Calculated properties

compound; symmetry; system; theory; remark; on-site magnetic moment of the Os point defect, component along the net moment of the supercell [Bohr magnetons]
Os2Al3; I4/mmm, #139; Os-on-Al antisite defect, the 4e Al site; PBEsol; it's magnetic in only some functionals; 0.00